Computed values

With DFT (PBEsol), we obtain for a (100)-oriented surface of Ni6SnSe2 (I4mm) (7.3 Å film) a workfunction of 4.66 eV.

Calculations on a (110)-oriented surface of HfIr2Zn (Fm-3m) (8.8 Å film) with vdW-DF3-opt2 (remark: doubtful: it includes the strain energy of another functional's geometry) yield a γ_surf of 2.27 J/m².

With r2SCAN+D3(BJ), we obtain for a neutral native lithium interstitial in LiVO2 (I41/amd) (32-atom cell, from the pure elements) (remark: doubtful: it includes the strain energy of another functional's geometry) a defect formation enthalpy ΔHf of 0.90 eV.

Calculations on a neutral palladium antisite on the vanadium site in V2PdCu (P4/mmm) (32-atom cell, from the pure elements) with r2SCAN+rVV10 yield a defect formation enthalpy ΔHf of -0.10 eV.